With PBEsol on rescaled r2SCAN geometries, we obtain for a hydrogen interstitial in tungsten monocarbide (WC) (space group P-6m2, No. 187) (P_H2 = 1 bar, solid solution only, compounds not considered) (remark: not checked against measurements) a log10 of the hydrogen solubility (atoms per host atom) at 100 °C of -12.7, a log10 of the hydrogen solubility (atoms per host atom) at 400 °C of -8.7 and a log10 of the hydrogen solubility (atoms per host atom) at 800 °C of -6.9. With r2SCAN+rVV10 on rescaled r2SCAN geometries, we obtain for a hydrogen interstitial in gold (Au) (space group Fm-3m, No. 225) (P_H2 = 1 bar, solid solution only, compounds not considered) a log10 of the hydrogen solubility (atoms per host atom) at 100 °C of -14.4, a log10 of the hydrogen solubility (atoms per host atom) at 400 °C of -9.1 and a log10 of the hydrogen solubility (atoms per host atom) at 800 °C of -6.5.